Computed values

CrWO$_{3}$ (R$\bar{3}$c) by PBEsol+SOC → density of states within about 0.2 eV of the Fermi level 0.676 states/eV per atom, largest spin moment on one atom 3.825 μB, largest orbital moment on one atom, in size 0.047 μB
Ag$_{2}$BiGaS$_{4}$ (I$\bar{4}$2m) by r²SCAN (remark: doubtful: the cell is unstable against strain in DFT) → elastic constant C11 73.39 GPa, elastic constant C12 62.36 GPa, elastic constant C13 50.87 GPa, elastic constant C33 62.33 GPa, elastic constant C44 10.91 GPa